Calculated properties

H-terminated Si(111) (one H per surface Si atom), etch step (*Si)GeH2F → *SiF + GeH2(g) (GeH2 leaving), 1.15 nm² surface cell by r²SCAN+rVV10 → zero-point correction to the reaction energy (to the separated products) -0.14 eV